Within HSE06-D3(BJ)//r2SCAN+rVV10, the reaction Al* + 3 F* + 3 CH4(g) → Al vacancy + Al(CH3)3(g) + 3 HF(g) at a top Al atom (originally bonded to 3 O and 3 F) on fluorinated α-Al2O3(0001), with 15.3 F per nm² (1.37 nm² cell) (remark: r2SCAN+rVV10 missed its lab check on which materials etch) is found to have an overall reaction energy per atom removed of 10.18 eV.
The reaction Al* + 3 F* + 2 CO(g) → Al vacancy + AlF3(CO)2(g) at a top Al atom (originally bonded to 5 F) on α-AlF3(01-12), 5c site (surface unit cell of 1.92 nm²) was studied in r2SCAN+rVV10 (remark: not checked against measurements), where its overall reaction energy per atom removed equals 4.52 eV.
The reaction Zr* + 4 F* + 2 HBr(g) → Zr vacancy + ZrF2Br2(g) + 2 HF(g) at a top Zr atom (originally bonded to 6 F) on (-111) face of β-ZrF4 (surface unit cell of 1.80 nm²) was studied in r2SCAN+rVV10 (remark: this method missed its lab check on which materials etch), where its overall reaction energy per atom removed equals 3.10 eV.
Within RPBE//r2SCAN+rVV10, the etch reaction HfF4(s) + 3 H(Me2amd)(g) → HfF(Me2amd)3(g) + 3 HF(g) (Me2amd = N,N'-dimethylacetamidinate) of crystalline HfF4 in C2/c (remark: only r2SCAN+rVV10 has a lab check's verdict) is found to have an overall reaction energy per atom removed of 2.87 eV.
The reaction Hf* + 4 Cl* + 4 CH3OH(g) → Hf vacancy + Hf(OCH3)4(g) + 4 HCl(g) at a top Hf atom (originally bonded to 4 O and 3 Cl) on surface-chlorinated monoclinic HfO2(-111) (Cl coverage: 9.2 atoms/nm²) (surface unit cell of 1.31 nm²) was studied in RPBE//r2SCAN+rVV10 (remark: r2SCAN+rVV10 missed its lab check on which materials etch; includes the strain of a crowded layer; may include a rearrangement of the surface), where its overall reaction energy per atom removed equals -1.23 eV.
The reaction Ga* + 3 F* + C2H6(g) → Ga vacancy + GaF2(C2H5)(g) + HF(g) at a top Ga atom (originally bonded to 5 F) on 5-coordinated surface site of GaF3 (01-12) (surface unit cell of 2.01 nm²) was studied in r2SCAN+rVV10 (remark: this method missed its lab check on which materials etch), where its overall reaction energy per atom removed equals 5.35 eV.
Within ωB97M-V//r2SCAN+rVV10, the reaction Hf* + 4 F* + SiH4(g) → HfHF3(g) + SiH3F(g) at the added Hf atom (originally bonded to 6 F) on HfF4(100) with one added HfF4 unit (surface unit cell of 1.52 nm²) (remark: r2SCAN+rVV10 missed its lab check on which materials etch) is found to have an overall reaction energy per atom removed of 3.06 eV.